DFT (r2SCAN) predicts that BaPt$_{3}$Al$_{2}$ (P6/mmm) (remark: metallic, and in good metals electrons carry most of the heat) has a bulk over shear modulus of 2.10, a longitudinal sound speed of 4.31 km/s, a transverse sound speed of 2.32 km/s, a mean sound speed of 2.59 km/s, a Debye temperature of 289 K and a minimum lattice thermal conductivity of 0.70 W/(m K). DFT (r2SCAN) gives Cr3Ir5 (Amm2) a mean Bader charge (Cr) of 1.00 e and a mean Bader charge (Ir) of -0.60 e. DFT (r2SCAN) predicts that CaNiGe$_{3}$ (I4mm) has an electrons per atom (filled shells, Ni 3d) of 8.9, a band centre from the Fermi level (filled shells, Ni 3d) of -2.44 eV, an electrons per atom (filled shells, Ge 4s) of 1.6, a band centre from the Fermi level (filled shells, Ge 4s) of -8.57 eV, an electrons per atom (filled shells, Ge 4p) of 2.9 and a band centre from the Fermi level (filled shells, Ge 4p) of -3.61 eV. DFT (r2SCAN) predicts that the 121Sb Mössbauer parameters of Sr$_{2}$RhPt$_{3}$Sb$_{4}$ (P$\bar{4}$m2) has a mean isomer shift against InSb of 0.75 mm/s. r2SCAN+rVV10 shifted to the HSE06 gap gives BaBi$_{2}$S$_{4}$ (Cmcm) a refractive index at 589 nm (along a) of 4.17, a refractive index at 589 nm (along b) of 3.55 and a refractive index at 589 nm (along c) of 3.53. DFT (r2SCAN) predicts that Sc$_{4}$O$_{4}$Se$_{3}$ (Amm2) has a distance to the next valence band of 0.44 eV. r2SCAN+rVV10 predicts that KTl$_{2}$VO$_{4}$ (Pmn2$_{1}$) has an energy above hull of 33 meV/atom, a cohesive energy of 4.64 eV/atom, a density of 5.77 g/cm³ and a formation energy with spin-orbit coupling of -1.861 eV/atom. r2SCAN+rVV10 shifted to the HSE06 gap gives TlYSeS (P$\bar{6}$m2) a refractive index at 589 nm (across c) of 2.81 and a refractive index at 589 nm (along c) of 2.93.